DFT results

r²SCAN+rVV10 run on C14H12N2O4 (No. 2), -1.6% (001) biaxial strain (remark: doubtful: the cell may not be fully relaxed) finished: electron band mass = 3.08 m₀